otherwise H-covered Si(001)-2×1, reaction SiH3CH3(g) → SiH3* + CH3* (dissociative adsorption) at the two atoms of one dimer (bare Si and bare Si), 2.36 nm² cell by transition-state theory on HSE06-D3(BJ)//r2SCAN+rVV10 with a CCSD(T) cluster correction (remark: r2SCAN+rVV10 missed its lab check on barriers) => log10 of the reaction rate per free site in s⁻¹ from the gas at 1 Torr and 400 °C -6.0, log10 of the reaction rate per free site in s⁻¹ from the gas at 1 Torr and 600 °C -4.1, log10 of the reaction rate per free site in s⁻¹ from the gas at 1 Torr and 800 °C -2.8, log10 of the reaction rate per free site in s⁻¹ from the gas at 1 Torr and 1000 °C -1.9, log k (base 10, s⁻¹) referenced to the adsorbed state, T = 400 °C 1.8, log k (base 10, s⁻¹) referenced to the adsorbed state, T = 600 °C 4.3